First-principles data

PBE0-D3(BJ)//ωB97X-D3(BJ) predicts that cleavage of the MoOI–I bond in gas-phase MoOI2 (remark: not checked against measurements) has an energy required to break the bond at T = 0 K of 3.15 eV.
HSE06 hybrid DFT predicts that amorphous InGaZnO4 with one O atom replaced by N (O site with bonds of 1.85 Å to Ga, 2.05 Å to Zn, and 2.16 and 2.55 Å to In before substitution) (remark: a learned potential made the glass; not checked against measurements, and a related check on crystals missed; a single hole may be bound too weakly; one site in one model) has a (0/+1) thermodynamic transition level below the conduction band edge of 0.85 eV, a (-1/0) thermodynamic transition level below the conduction band edge of 0.81 eV, a (0/+1) thermodynamic transition level above the valence band edge of 1.54 eV and a (-1/0) thermodynamic transition level above the valence band edge of 1.57 eV.
PBEsol ΔSCF on r2SCAN+rVV10 geometries gives an O atom (bonded to C, and to 2 Mo of the surface; one of 2 alike) of intact adsorbed CO2 on adsorbate-free Mo(110) (surface coverage 0.89 nm⁻²) (remark: at best metastable, as a reacted form is lower) a BE(O 1s) relative to the Fermi edge with single-line experimental calibration of 531.23 eV.
PBEsol (partly with r2SCAN force constants) + T-matrix and Boltzmann transport predicts that arsenic substituting for phosphorus (As_P) in zinc-blende gallium phosphide (neutral point defects, number density 1·10²⁰ cm⁻³) (remark: the same calculation in r2SCAN missed its lab check) has a κ_lat at room temperature with boundary scattering (L = 20 nm) of 7.36 W m-1 K-1, a κ_lat at room temperature with boundary scattering (L = 100 nm) of 17.4 W m-1 K-1 and a κ_lat at room temperature with boundary scattering (L = 1000 nm) of 36.9 W m-1 K-1.
r2SCAN-D4//ωB97X-D3(BJ) predicts that the metathesis reaction TiBr4 + Al(CH3)3 → Ti(CH3)Br3 + Al(CH3)2Br in the gas phase (remark: not checked against measurements) has a relative enthalpy ΔH of the singlet TS in step 1 of 2 at 298 K (separated reactants as zero) of -8.8 kJ mol⁻¹.
CCSD(T)//ωB97X-D3(BJ) predicts that the electron-attachment-induced fragmentation of vapor-phase TaOBr2 into TaOBr⁻ and neutral Br (remark: not checked against measurements; includes a large, rough spin-orbit shift) has a thermodynamic threshold energy at 0 K of 2.58 eV.
rev-vdW-DF2 on r2SCAN+rVV10 geometries gives one Sn atom on free-standing monolayer 1H-MoS2 with three empty S columns about one ring (remark: not checked against measurements; leaving the opening costs more) a through-plane migration barrier across the sheet from the landing site of 2.21 eV.
HSE06 on r2SCAN+rVV10 geometries predicts that a slab model of the monoclinic ZrO2 (011) surface (P21/c, free-standing, 7 cation layers) (adsorbate-free) (remark: this method missed its lab check; the k-mesh can miss a band edge) has a bulk-based ionization potential (IP) of the surface with higher E_vac of 7.35 eV and an ionization energy (IE) from the bulk VBM to the lower of the two faces' vacuum levels of 6.94 eV.
TASK on r2SCAN geometries predicts that carbon-doped GaAs (F-43m) with a dopant concentration of 3.4×10²⁰ atoms/cm³ (1.56% of the arsenic replaced) (periodically doped with neutral impurities, r2SCAN cell parameters from before doping, excluding SOC) (remark: the same calculation in HSE06 missed its lab check) has a shift of the absorption edge to higher energy of 0.170 eV, a hole optical mass of 0.392 m_0 and a bare plasma energy of 1.10 eV.
r2SCAN molecular dynamics gives the recoil ejection of F from the surface of fluorinated monoclinic HfO2(001), with 7.6 bridging F per nm² (8.735 eV F recoil perpendicular to and away from the surface, outermost site, 2 F–Hf surface bonds, cell area 1.06 nm², 0 K, one run) (remark: the fragment may still share charge with the slab where its flight was stopped) a maximum restoring force on the F atom of 3.36 eV/Å, a height of the F atom above its initial position when the force peaks of 0.89 angstrom, an emission angle with respect to the normal at the moment the fluorine escapes the surface of 8 degrees, a lateral translational energy of F upon detachment from the surface of 0.04 eV, a substrate kinetic energy as the fluorine atom escapes from the surface of 0.32 eV and a largest substrate-atom displacement u_max at the instant the emitted F gets clear of 0.33 angstrom.
scalar-relativistic LDA gives the titanium–niobium neutral-atom pair in isolation (lowest electronic state found, relative to the separated-atom limit) (remark: not checked against measurements) an interaction energy at a separation of 0.25 Å of 9389.4 eV, an interaction energy at a separation of 0.3 Å of 6228.8 eV, an interaction energy at a separation of 0.35 Å of 4218.4 eV, an interaction energy at a separation of 0.4 Å of 2911.2 eV, an interaction energy at a separation of 0.45 Å of 2084.7 eV and an interaction energy at a separation of 0.5 Å of 1532.2 eV.
r2SCAN molecular dynamics gives the recoil ejection of Cu from the surface of clean (111) surface of copper (kick along the outward normal to the Cu atom, which has 9 Cu-Cu bonds to the surface and is outermost, 0.66 nm² cell at 0 K) (remark: not checked against measurements; may be off, as the trajectory didn't conserve energy well) an estimated outward kinetic energy E_k retained by the copper atom after ejection by a recoil of 5.187 eV of 0.17 eV.
HSE06 on r2SCAN+rVV10 geometries predicts that N(O) substitutional point defect at the 180° domain wall with (010) wall plane in FE orthorhombic Pca2_1 Hf0.5Zr0.5O2 (Pbca-like DW, reversed tetragonal mode, in-register polar layers, c-layered cations, q = -1, O site (CN = 3) at nonpolar parent position (0.25, 0.75, 0.25), A_DW = 53 Å² per defect, DW motion via the through-cation-plane O path) (remark: not checked against measurements) has a ΔE‡ for motion of the undefected domain wall, same area of wall of 0.849 eV.
rev-vdW-DF2 predicts that the reaction (EtCp)* → cyclo[C(CHCH3)CHCHCHCH]* + H* on Al/Co-terminated CoAl(110) (remark: not checked against measurements) has a ΔE_rxn (species adsorbed separately) of -0.46 eV.
r2SCAN with a full core hole gives an O atom (neighbours Zn at 1.79 Å (which has 3 O), In at 2.06 Å (5 O), In at 2.06 Å (5 O); 3.19 Å from the defect) at an O vacancy (charge +2; the missing O was bonded to 2 In, 1 Ga and 1 Zn; nearest metals In at 2.1 Å, In at 2.3 Å, Ga at 2.4 Å, Zn at 2.9 Å and Ga at 3.3 Å) in amorphous indium gallium zinc oxide with an atomic ratio of In:Ga:Zn = 3:1:2 (remark: such values missed their lab check; a learned potential made the glass; includes a lasting rearrangement of the glass) a ΔE_onset (O K-edge XAS, relative to the same atom without the defect) of 0.06 eV and a shift in the center of gravity of the O K-edge absorption relative to the same atom without the defect of 0.25 eV.
HSE06 ΔSCF predicts that a Zn atom (bonded to 4 O at 1.89 to 2.19 Å; 2.9 Å from the defect's centre; 0.4 Å into the amorphous InGa3Zn2O8 from the interface) at an O vacancy with added 2 H (charge +4; 1.1 Å into the amorphous Al2O3 from the interface) in a stack of amorphous Al2O3 on amorphous InGa3Zn2O8 (remark: atoms' shifts narrowly missed their lab check; one small model of the interface; includes a wider rearrangement of the stack; atoms move off their sites; the passivant doesn't stay bonded at the defect) has a Zn 2p binding energy shift relative to the average inside the defect-free amorphous InGa3Zn2O8 of 1.97 eV.
HSE06 hybrid DFT predicts that arsenic substituting for indium (As_In) in cubic indium phosphide in F-43m (zero net charge) (remark: from a small supercell, whose images affect the defect strongly) has an on-site IFC of As (isotropic) of 7.8 eV/Å².
rev-vdW-DF2 on r2SCAN+rVV10 geometries predicts that the reaction B-O + NH3 → B-NH2 + H-O of one molecule with one B-O bond in Si28B6P4O75 model of BPSG with three B and two P for every 14 Si (one site chosen for a low-lying TS, bond length 1.38 Å, attacked B neighbors: 3 O, leaving O neighbors: 1 B + 1 P, B–O–P angle: 140°) (remark: not checked against measurements; the glass is a bond-switching model) has an energy of the pre-reaction complex relative to the gas-phase molecule and the bare glass of -0.93 eV.
rev-vdW-DF2 predicts that Ti(CH3)Cp2 adsorbed on Si-terminated C54-TiSi2(111) (remark: some starts fell apart, so it may be short-lived) has a net adsorbate charge (Bader partitioning of the electron density) of 0.31 e, a ΔWF on adsorption, 1.82 nm² per adsorbate of -0.67 eV and a largest harmonic frequency of the adsorbed species of 3159 cm-1.
r2SCAN meta-GGA predicts that W at the Mo/TaN coincidence phase boundary, (110) plane of Mo against the Ta-terminated (0001) plane of WC-type TaN (one impurity atom per 1.05 nm², near-coincidence match of 15:14 surface cells, in-plane rotation 0.4°, misfit accommodated by straining TaN 1.4% and -0.7%) (remark: not checked against measurements; an idealized interface, with no sites tried inside the TaN; the host has moments that may be an artifact) has an E_seg^FS, solute from a bulk substitutional site in Mo to the Mo fracture surface (negative = binding) of 0.01 eV.
DD-PBE0 on HSE06 geometries gives titanium substituting for silicon (Ti_Si) in β-silicon nitride (charge -2, spin 1, about Cs symmetry, nucleus: Si with 4 N at 1.64 to 1.77 Å, 2.97 Å from the atom with the most spin, mean of 2 alike) (remark: the isotropic part lacks core polarization) an A_iso(²⁹Si) of -7.28 MHz and an anisotropic ²⁹Si hyperfine constant b (A∥ = a + 2b) of -0.84 MHz.
TASK on r2SCAN+rVV10 geometries predicts that 2H-MoSe2 (P63/mmc) with V on 3.12% of the Mo sites (5.0×10²⁰ cm⁻³) (bulk layered crystal, periodic array of neutral dopants, at the undoped r2SCAN+rVV10 lattice, no spin-orbit coupling) (remark: the same calculation in HSE06 missed its lab check; the mass is rough, as the band is strongly mixed; the sampled k-points may miss some valleys) has a hole optical mass of 1.00 m_0 and a bare plasma energy of 0.834 eV.
ωB97X-D3(BJ) gives the transition state for MoO2Br2 + Si(NH2)(OSiH3)3 → MoO2(NH2)Br + SiBr(OSiH3)3 in the gas phase (singlet path; second reactant: a molecular model of an amino group on oxide; surface modeled: silicon oxynitride) (remark: another of the model's groups binds in the highest saddle, which may lie too low) a r(Si–Br) for the bond being formed of 2.46 angstrom and a MBO(Si···Br) for the bond being formed of 0.68.
rev-vdW-DF2 gives a titanium trialuminide(1 0 1) slab in I4/mmm (outer planes as cut: Al/Al/Ti/Al at depths of 0.0/0.9/1.8/2.6 Å, axes: 3.8 × 3.8 × 8.6 Å) (remark: not checked against measurements) a work function of 4.13 eV.